r²SCAN+rVV10, against HSE06's band edges predicts that the H interstitial in orthorhombic RaErAuSe$_{3}$ in Cmcm, #63 (remark: 4f levels left out) has an energy separation between the deepest defect level and the nearest band edge of 0.92 eV, a position of the defect's donor level below E$_{CBM}$ of 0.92 eV and an acceptor CTL w.r.t. VBM of 1.04 eV.

r²SCAN+rVV10 predicts that rhombohedral HgSn(BO$_{3}$)$_{2}$ in R$\bar{3}$, #148 has a density ρ of 6.64 g/cm3, a ΔE vs. competing phases of 1 meV per atom and a cohesive energy of 5.38 eV per atom.

r2SCAN gives a (0 1 0)-oriented orthorhombic HfTi$_{3}$N surface in Pmn2$_{1}$, #31 a specific surface energy of 2.0 J/m².

r2SCAN gives tetragonal Mo$_{54}$C in P$\bar{4}$m2, #115 (nonmagnetic calculation) a density ρ of 10.10 g/cm3, a cohesive energy of 5.61 eV per atom and a N(E$_{F}$) of 0.591 per eV per atom.

r2SCAN predicts that orthorhombic SrPb$_{2}$O$_{3}$ in Pnma, #62 has a bulk modulus B of 25 GPa.

r2SCAN gives a HoCo₂Ga₃(100) slab in Cmcm, No. 63 (remark: on the HoGa side of (100), with the saddle 0.38 eV below the gas) a dissociative adsorption barrier of gas-phase NH$_{3}$ (r2SCAN) of 0.00 eV.

r2SCAN gives the (102) surface of Cu3Al in Pmmn an E$_{vac}$ − E$_{F}$ of 4.8 eV.

r2SCAN gives monoclinic TiV$_{6}$Mo$_{3}$ in P2$_{1}$/m, #11 a max. atomic moment of 0.89 μB, a saturation magnetization of 0.00 T, a spin polarization ratio at the Fermi energy (absolute value) of 0.00 % and an E(lowest non-FM order) − E(FM) of -13 meV per magnetic atom.

HSE06 predicts that Mn16Cr7RhO32 in P-1 has a density ρ of 5.05 g/cm3 and a ΔE vs. competing phases of 10 meV per atom.

r²SCAN+U predicts that tetragonal CrGeSbO$_{6}$ in P4$_{2}$nm, #102 has a density ρ of 6.15 g/cm3 and a ΔE vs. competing phases of -1 meV per atom.

r2SCAN gives NbMnP in Pnma a net magnetic moment μ of 0.0 μB/atom.

r2SCAN gives the (011) surface of GaSn15O32 in Fmmm a specific surface energy of 1.4 J/m².

r²SCAN+rVV10 gives orthorhombic CsY$_{2}$CuS$_{4}$ in Cmcm, #63 a net magnetic moment μ of 0.0 μB/atom.

HSE06 predicts that β-Ag$_{3}$VO$_{4}$ has a calculated smallest valence-to-conduction band separation at the same k-point of 2.32 eV.

r2SCAN gives Nb4N3 in P-31m a mean specific surface energy of the Wulff polyhedron of 2.41 J/m², a flatness of the crystal's equilibrium form of 1, an elongation of the Wulff shape of 1.08, a Wadell sphericity of the Wulff polyhedron of 0.97 and a formation energy of a 5-nanometer particle of -0.834 eV per atom.

r²SCAN+rVV10 gives rhombohedral AuScS$_{2}$ in R$\bar{3}$m, #166 a net magnetic moment μ of 0.0 μB/atom.

r²SCAN0 predicts that cubic Hf$_{7}$WO$_{16}$ in Fm$\bar{3}$m, #225 has a cell volume per atom of 11 Å³ per atom.

r²SCAN+rVV10 predicts that monoclinic GeTeS in P2$_{1}$/c, #14 has a cell volume per atom of 30 Å³ per atom.

r2SCAN predicts that a (1 1 2)-oriented tetragonal Rh$_{2}$TaGa surface in I4/mmm, #139 has a fluorine adsorption energy calculated with the r²SCAN functional of -1.959 eV.

the study of a defect (r²SCAN, against HSE06's band edges, with one trapped carrier's self-interaction removed) gives Sc on Ti's site in Pb3TiO5 in P21 a formation energy of the defect with the Fermi level at mid-gap, under growth conditions that favour it of 0.56 eV.

r²SCAN+rVV10 predicts that monoclinic Ag$_{2}$HgSiSeS$_{3}$ in Cm, #8 has an elastic shear modulus of 15 GPa and a Young's modulus (Y) of 40 GPa.

r2SCAN predicts that a (1 0 0)-oriented tetragonal Zn$_{2}$SiSe$_{4}$ surface in I$\bar{4}$2m, #121 has a specific surface energy of 0.4 J/m².

r²SCAN+rVV10 gives tetragonal PbTiO$_{4}$ in I4$_{1}$/a, #88 a calculated E$_{g}$ of 1.8 eV.

HSE06 gives monoclinic BaRhF$_{5}$ in C2/c, #15 a calculated smallest valence-to-conduction band separation at the same k-point of 2.87 eV and a calculated E$_{g}$ (with SOC) of 2.83 eV.